Computed values

formula, space group, case, method, result
Bi1 Sb3 Te6, R-3m, holes in the valence band, HSE06 with spin–orbit coupling, maximum S²σ/τ at 900 K 59 ×10¹⁰ W/(m K² s)
Hg1 Na1 O4 P1, Cmcm, holes in the valence band, HSE06 with spin–orbit coupling, maximum S²σ/τ at room temperature 23 ×10¹⁰ W/(m K² s); maximum S²σ/τ at 600 K 42 ×10¹⁰ W/(m K² s); maximum S²σ/τ at 900 K 48 ×10¹⁰ W/(m K² s)
Be2 Cu1 Ga1 S4, I-42m, n-type conduction, HSE06 with spin–orbit coupling, maximum PF/τ at room temperature with a Seebeck coefficient of at least 100 μV/K in magnitude 11 ×10¹⁰ W/(m K² s)
Mo1 S8 W3, P-6m2, holes in the valence band, HSE06 with spin–orbit coupling, maximum PF/τ at room temperature with a Seebeck coefficient of at least 100 μV/K in magnitude 2.4 ×10¹⁰ W/(m K² s); maximum PF/τ at 600 K with a Seebeck coefficient of at least 100 μV/K in magnitude 8.0 ×10¹⁰ W/(m K² s); maximum PF/τ at 900 K with a Seebeck coefficient of at least 100 μV/K in magnitude 23 ×10¹⁰ W/(m K² s)